First-principles data

Compound  Symmetry  Functional  Result
LaRh  No. 225  PBE  net magnetic moment μ 0.00 μB per atom
La2MgNiO6  No. 148  r²SCAN+U  atomic volume 11.4 Å³ per atom